Computed values

r2SCAN predicts that the point defect Sn_In (site 5 of 8) in monoclinic ordered InP0.125As0.875 [Cm, monoclinic] (1/16 substitution) (remark: doubtful) has a substitution energy of 1.2 eV.

HSE06+D3 predicts that a nanosheet of rhombohedral Cu2SnBr6 (copper tin bromide) [R-3, rhombohedral] (2 layers thick) has a calculated smallest direct gap of 1.710 eV.

LDA (VWN) gives the point defect In_Zn in tetragonal Rh-Zn compound Rh2Zn [I4/mmm, tetragonal] (1/9 substitution) a density of states within about 0.4 eV of the Fermi level of 1.143 states/eV per atom.

PBEsol predicts that the point defect Ga_Sb in orthorhombic Au3Sb2 (gold antimonide) [Ibam, orthorhombic] (1/12 substitution) has a density of states within about 0.4 eV of the Fermi level of 0.393 states/eV per atom.

SG4 gives the point defect V_Y⁰ in tetragonal YRhPtSi2 (yttrium rhodium platinum silicide) [P4/nmm, tetragonal] (40-site supercell, all Δμ = 0 relative to the elemental phases) (remark: doubtful: it includes the strain energy of another functional's geometry) a formation energy of 4.8 eV.

vdW-DF-cx gives a neutral Zn-on-Zr antisite (site 2 of 2) in ScZr4Zn5 [P4/mmm] (40-atom cell, from the pure elements) (remark: doubtful: it includes the strain energy of another functional's geometry) a formation energy of 0.5 eV.

WC gives triclinic HgGaAlS3Se [P1, triclinic] a hole mass (harmonic mean over directions) of 0.447 m_e.

r2SCAN gives the point defect W_Ta in double perovskite barium lutetium tantalate (1/4 substitution) a net spin moment of the cell of 1 μB and a largest spin moment on one atom of 0.469 μB.